DFT results

Calculations on the gas-phase abstraction ScCp2Cl + GeH3 → ScCp2 + GeH3Cl with ωB97X-D3(BJ) yield a Sc-Cl distance (reacting bond in the first reactant) of 2.37 Å, a Sc-Cl Mayer bond order (reacting bond in the first reactant) of 1.00 and a Hirshfeld charge on the Sc in the first reactant of 0.44 e.